Simulation summary

1. Rh4As4SeS3 in Cm: LDA (remark: doubtful: it includes the strain energy of another functional's geometry) excess enthalpy over a mechanical mixture of Pmn21 RhAsS and Pmn21 RhAsSe 8.069 meV atom⁻¹